First-principles data

* polar orthorhombic Pca2₁ Hf0.5Zr0.5O2 with Al on an Hf site paired with a vacant O site at the 180° domain wall on (010), polar layers in register with no change of tetragonal pattern, alternating cation planes normal to c, complex with q = +1 at (0, 0, 0) and (-0.25, -0.25, -0.25) referred to the non-polar parent cell, O site in 3-fold coordination, domain boundary area of 53 Å² per complex: r²SCAN on r²SCAN+rVV10 geometries (remark: not checked against measurements; the defect partly reverses its neighbours; uncorrected for its images' field, which can attract the wall) absolute energy difference between the two domains 0.612 eV
* a vacancy of O at the 180° domain wall on (010) in polar orthorhombic (Pca21) HfO2, with the tetragonal pattern kept and the polar layers in register, charge +2, defect at (0.25, 0.75, 0.25) of the non-polar parent's cell, 3-fold O site, one defect per 106 Å² of wall: HSE06 on r²SCAN+rVV10 geometries (remark: not checked against measurements; uncorrected for its images' field, which can attract the wall) absolute energy difference between the two domains 0.013 eV
* a vacancy of O at the 180° domain wall on (100) in polar orthorhombic (Pca21) Hf0.5Zr0.5O2, with the tetragonal pattern kept and the polar layers in register, cations ordered in planes that alternate along c, charge 0, defect at (0.25, 0.75, 0.25) of the non-polar parent's cell, 3-fold O site, one defect per 51 Å² of wall: HSE06 on r²SCAN+rVV10 geometries (remark: not checked against measurements) absolute energy difference between the two domains 0.002 eV